Computed values

trigonal Er3CSe2 (P-3m1) by r2SCAN meta-GGA → ρ_calc 9.08 g/cm³, ΔE vs. competing phases 22 meV atom⁻¹, DOS(EF) 0.26 per eV per atom
chalcopyrite SnBeP2 by HSE06 hybrid DFT → formation energy from the elements -0.29 eV per atom
alpha-VTeO4 (P21/c) by r2SCAN+U+rVV10 → formation energy from the elements -1.82 eV per atom
rhombohedral Y4N3 (R-3m) by r2SCAN+D4 → compression modulus 116 GPa
rhombohedral Al4C3 by fully quasi-harmonic phonons in HSE06 (with r2SCAN's k-mesh correction) → αV/3 (300 K, full QHA, HSE06) 5.7 ×10⁻⁶ K⁻¹
rhombohedral Ta4Li2O11 (R-3c) by r2SCANh → calculated band-gap energy 4.83 eV
half-Heusler HfNiSn (F-43m), (100) surface, no spin by r2SCAN meta-GGA → surface energy 2.08 J/m²
scheelite-type WBaO4 (I41/a) by DD-r2SCANH with spin-orbit coupling → excess of the smallest direct bandgap over the fundamental bandgap at the DD-r2SCANH level 0.06 eV